First-principles data

r2SCAN+rVV10 predicts that indium monoselenide (InSe) (I4/mmm) has a visible light transmittance of a film 10 nm thick of 21 %, a plasmonic quality factor −ε1/ε2 at 633 nm of 0.00, a spectral reflectance at 633 nm of 46 % and a difference in reflectivity between polarization directions at a wavelength of 633 nm of 9 points.
r2SCAN+D4 gives NbSe5 (Cmcm) a visible light transmittance of a film 10 nm thick of 54 %, a spectral width of the hyperbolic region of 0.05 eV, a chroma C* of 9, a CIELAB lightness of 67, an a* value of 1 and a CIE 1976 colour parameter b* of 9.
r2SCAN+rVV10 gives 1T-hafnium ditelluride (P-3m1) a visible light transmittance of a film 10 nm thick of 48 %, a plasmonic quality factor −ε1/ε2 at 633 nm of 0.30, a spectral reflectance at 633 nm of 54 %, a difference in reflectivity between polarization directions at a wavelength of 633 nm of 36 points, an imaginary part of the interband dielectric function averaged over 800–2500 nm of 9.5 and an average C_abs/V of a small sphere in water (λ = 700–1350 nm) of 3.0 μm² per μm³.
r2SCAN meta-GGA gives Sn3Sr5 (I4/mcm) a visible light transmittance of a film 10 nm thick of 21 %, a plasmonic quality factor −ε1/ε2 at 633 nm of 0.00, a spectral reflectance at 633 nm of 50 %, a difference in reflectivity between polarization directions at a wavelength of 633 nm of 1 points, an imaginary part of the interband dielectric function averaged over 800–2500 nm of 7.9 and an average C_abs/V of a small sphere in water (λ = 700–1350 nm) of 3.24 μm² per μm³.
r2SCAN meta-GGA predicts that MnSiSm (P4/nmm) has a visible light transmittance of a film 10 nm thick of 26 %, a plasmonic quality factor −ε1/ε2 at 633 nm of 0.00, a spectral reflectance at 633 nm of 50 %, a difference in reflectivity between polarization directions at a wavelength of 633 nm of 5 points, an imaginary part of the interband dielectric function averaged over 800–2500 nm of 24.6 and an average C_abs/V of a small sphere in water (λ = 700–1350 nm) of 4.2 μm² per μm³.
r2SCAN+rVV10 gives chalcopyrite cadmium tin arsenide (I-42d) a visible light transmittance of a film 10 nm thick of 36 %, a plasmonic quality factor −ε1/ε2 at 633 nm of 0.00, a spectral reflectance at 633 nm of 43 %, a difference in reflectivity between polarization directions at a wavelength of 633 nm of 1 points and a CIELAB a* − b* of -0.7.
r2SCAN+rVV10 gives Ge3LaV (P6_3/mmc) a visible light transmittance of a film 10 nm thick of 14 %, a plasmonic quality factor −ε1/ε2 at 633 nm of 0.00, a spectral reflectance at 633 nm of 56 %, a difference in reflectivity between polarization directions at a wavelength of 633 nm of 2 points, an imaginary part of the interband dielectric function averaged over 800–2500 nm of 18.7 and an average C_abs/V of a small sphere in water (λ = 700–1350 nm) of 2.37 μm² per μm³.
r2SCAN+rVV10 gives Ge5As2Te8 (P-3m1) a visible light transmittance of a film 10 nm thick of 8 %, a plasmonic quality factor −ε1/ε2 at 1550 nm of 0.00, a spectral reflectance at 1550 nm of 72 % and a difference in reflectivity between polarization directions at a wavelength of 1550 nm of 2 points.
r2SCAN+rVV10 predicts that BaBi3O6 (R-3) has a visible light transmittance of a film 10 nm thick of 81 %, a plasmonic quality factor −ε1/ε2 at 633 nm of 0.00, a spectral reflectance at 633 nm of 17 % and a difference in reflectivity between polarization directions at a wavelength of 633 nm of 1 points.
r2SCAN+rVV10 gives YPtBi (F-43m) a visible light transmittance of a film 10 nm thick of 20 %, a plasmonic quality factor −ε1/ε2 at 633 nm of 0.00, a spectral reflectance at 633 nm of 49 %, a difference in reflectivity between polarization directions at a wavelength of 633 nm of 0 points, an imaginary part of the interband dielectric function averaged over 800–2500 nm of 10.9 and an average C_abs/V of a small sphere in water (λ = 700–1350 nm) of 2.42 μm² per μm³.
r2SCAN meta-GGA predicts that Bi10Te3 (R-3m) has a visible light transmittance of a film 10 nm thick of 8 %, a plasmonic quality factor −ε1/ε2 at 633 nm of 0.00, a spectral reflectance at 633 nm of 65 %, a difference in reflectivity between polarization directions at a wavelength of 633 nm of 4 points, an imaginary part of the interband dielectric function averaged over 800–2500 nm of 36.9 and an average C_abs/V of a small sphere in water (λ = 700–1350 nm) of 2.5 μm² per μm³.
r2SCAN meta-GGA predicts that C2CrTi (P6_3/mmc) has a visible light transmittance of a film 10 nm thick of 20 %, a plasmonic quality factor −ε1/ε2 at 633 nm of 0.00, a spectral reflectance at 633 nm of 59 % and a difference in reflectivity between polarization directions at a wavelength of 633 nm of 6 points.
r2SCAN meta-GGA predicts that Cl3La3Zn (Pm-3m) has a visible light transmittance of a film 10 nm thick of 56 %, a plasmonic quality factor −ε1/ε2 at 633 nm of 0.35, a spectral reflectance at 633 nm of 44 % and a difference in reflectivity between polarization directions at a wavelength of 633 nm of 0 points.
r2SCAN+rVV10 gives ordered HgTe0.75S0.25 (P-4m2) a visible light transmittance of a film 10 nm thick of 42 %, a plasmonic quality factor −ε1/ε2 at 1550 nm of 0.00, a spectral reflectance at 1550 nm of 33 % and a difference in reflectivity between polarization directions at a wavelength of 1550 nm of 0 points.
r2SCAN meta-GGA predicts that CuNi3O6 (Cmmm) has a visible light transmittance of a film 10 nm thick of 27 %, a plasmonic quality factor −ε1/ε2 at 633 nm of 0.00, a spectral reflectance at 633 nm of 51 %, a difference in reflectivity between polarization directions at a wavelength of 633 nm of 12 points, an imaginary part of the interband dielectric function averaged over 800–2500 nm of 15.8 and an average C_abs/V of a small sphere in water (λ = 700–1350 nm) of 4.2 μm² per μm³.
r2SCAN+D4 gives Bi4GeS4 (P-3m1) a visible light transmittance of a film 10 nm thick of 22 %, a spectral width of the hyperbolic region of 0.00 eV, a chroma C* of 5, a CIELAB lightness of 75, an a* value of -3 and a CIE 1976 colour parameter b* of -4.